Calculated properties

1. tetragonal CaPd4P3 (P4/mmm, No. 123), (101) surface plane: r2SCAN surface energy per unit area 0.9 J/m^2
2. glaserite-type K3ScV2O8: r²SCAN+rVV10, averaged at 300 K average effective mass of holes 2.79 m_e
3. triclinic Mn16Cr7RhO32 (P-1, No. 2): HSE06 calculated VBM–CBM gap 2.6 eV
4. orthorhombic Mg2GaSbN4 (Pmn2_1, No. 31), (001) surface plane: r2SCAN (remark: may be polar) surface energy per unit area 1.5 J/m^2
5. hexagonal Ti2Sn (P-62m, No. 189), (10-11) surface plane: r2SCAN surface energy per unit area 1.4 J/m^2
6. Mo3Se4 (P63/m), (10-10) surface, slab: large: the study of adsorption in BEEF-vdW (on RPBE's structures) BEEF-vdW ensemble uncertainty in the O adsorption energy 0.17 eV
7. Sc2GeS (I41/amd), (001) surface: r²SCAN+rVV10 work function Φ 4.2 eV
8. tetragonal YTOS (I4/mmm, No. 139): r²SCAN+rVV10 atomic volume 15 Å³/atom
9. CsCl-type ruthenium monosilicide (Pm-3m, No. 221), (110) surface plane: r²SCAN+rVV10 work function Φ 5.0 eV
10. monoclinic Ag2GeSeS2 (Cc, No. 9): r²SCAN+rVV10 B0 53 GPa
11. monoclinic yttrium carbodiimide (C2/m, No. 12): DD-RSH-CAM with spin-orbit coupling calculated Eg^dir − Eg (DD-RSH-CAM) 0.22 eV
12. monoclinic Bi15ScO24 (Pm, No. 6): r²SCAN, averaged at 300 K, over all directions average effective mass of holes 3.51 m_e
13. LiSr4B3N6 (Im-3m): HSEsol total magnetic moment per atom 0.0 Bohr magnetons per atom
14. tetragonal Sc3InS6 (I4_1/amd, No. 141), (001) surface plane: r2SCAN surface energy per unit area 0.4 J/m^2
15. orthorhombic In10Si2O19 (Cmc2_1, No. 36): HSE06 calculated smallest direct band-gap energy Eg,dir 2.52 eV, calculated band gap in the presence of spin-orbit coupling 2.52 eV, ρ_calc 5.34 g/cm^3, decomposition energy (negative if stable) 155 meV per atom
16. triclinic OsZn15Sn16As24N8 (P1, No. 1), (110) surface plane: r2SCAN (remark: perhaps lowered by a distortion) surface energy per unit area 0.7 J/m^2
17. chalcopyrite magnesium silicon phosphide: HSE06 calculated VBM–CBM gap 2.0 eV; vs experiment: band gap 2.03 eV (chalcopyrite, 298 K, pseudodirect, E perpendicular to c, photoconductivity)
18. triclinic Sr7CoRh8Te8O48 (P1, No. 1): r2SCAN atomic volume 14 Å³/atom
19. tetragonal Ta5Pd2 (I4/mmm, No. 139), (001) surface plane: PET-MAD, on structures that it relaxed and DFT didn't (remark: on (001), next to Pd) MLIP activation barrier Ea for CH4 dissociation from the gas phase at MLIP-optimized geometries 0.73 eV, ΔE‡(CH4* dissociation, MLIP//MLIP) 1.36 eV, transition-state energy for CH4 dissociation (MLIP energies and geometries) 0.73 eV
20. monoclinic Ag3ZnF6 (P2_1/c, No. 14): r2SCAN highest magnetic moment on any atom 0.51 μ_B, μ0M 0.00 T, FM stabilisation energy against the most favourable competing order -3 meV per magnetic atom
21. monoclinic Zn5In2S8 (C2, No. 5): r2SCAN ΔHf -0.9 eV atom⁻¹
22. cubic Al3Si (Pm-3m, No. 221), (111) surface plane: RPBE chlorine adsorption energy calculated with the RPBE functional -1.096 eV
23. orthorhombic Lu2TiO5 (Ama2, No. 40): r2SCAN modulus of elasticity in shear 55 GPa, tensile modulus 147 GPa
24. cubic ordered In0.75Al0.25As (P-43m, No. 215), S substituting for As (S_As): a hydrogen-like model (on r²SCAN+rVV10's band mass) (remark: a hydrogen-like estimate) EC − ED (HSE06) 0.01 eV, deepest defect level from the nearest band edge (HSE06) 0.01 eV
25. hexagonal La5Si3 (P6_3/mcm, No. 193), (10-12) surface plane: LDA surface energy per unit area 0.9 J/m^2
26. monoclinic arsenic trioxide (P2_1, No. 4), Cl interstitial (Cl_i): r²SCAN+rVV10, against HSE06's band edges defect acceptor level above the valence band edge 1.64 eV, ionisation energy of the defect's deepest level with respect to the closer band edge 1.64 eV
27. monoclinic Zn8PtSc15O32 (C2/m, No. 12): HSE06 atomic volume 12 Å³/atom
28. Ba3Hf2O7 (I4/mmm): a search for surface states (r²SCAN) calculated extent of occupied surface states into the band gap 0.03 eV
29. orthorhombic In5As3Se3 (Pmm2, No. 25): a search for surface states (r²SCAN) (remark: a learned potential puts a cut that couldn't be used 0.10 J/m² lower) calculated in-gap extent of unoccupied surface states below the bulk CBM 0.00 eV, calculated extent of occupied surface states into the band gap 0.00 eV, calculated total in-gap energy width of surface states 0.00 eV
30. CuFe8Ga7Te8O48 (P312): HSE06 atomic volume 10 Å³/atom
31. CdI2-type SiS2 (P-3m1), interstitial Cu: r²SCAN+rVV10, against HSE06's band edges ionisation energy of the defect's deepest level with respect to the closer band edge 0.31 eV
32. rhombohedral Li4Hf3S8 (R-3m, No. 166): r²SCAN+rVV10 CBM effective mass 0.69 m_e